Simulation summary

Task: estimate the EAM (force field) result for AuAg3 (Cmmm) (+3% uniaxial strain along [001]).
Answer: volume 17 Å³ per atom